crystal  system  theory  remark  result
chlorinated monoclinic HfO2(-111), with 2.3 terminal Cl and 6.9 bridging Cl per nm²  recoil ejection of Cl from the surface, kick along the outward normal to the Cl atom, which has 3 Cl-Hf bonds to the surface and lies 0.47 Å below the highest atom, 1.31 nm² cell at 0 K  DFT (r2SCAN)  not checked against measurements  frozen-geometry removal energy E_rem of neutral Cl 5.04 eV
Si(110), with one H on each top Si atom, then modified (added HCl: 3.2 per nm²)  recoil ejection of SiHCl2 from the surface, kick along the outward normal to the group SiHCl2 as a whole, which has 1 Si-Si bond to the surface and whose Si lies 1.43 Å below the highest atom, 1.25 nm² cell at 0 K  DFT (r2SCAN)  this method missed its lab check on differences between elements' cohesive energies  E_removal (neutral SiHCl2 to infinite separation, unrelaxed) 2.88 eV